Simulation summary

Calculations on Hf1 O8 Sn3 [P2] with r2SCAN+D3(BJ)-ATM (remark: doubtful: it includes the strain energy of another functional's geometry) yield a formation energy referenced to the Pbcn phases of SnO2 and HfO2 of 10.15 meV per atom.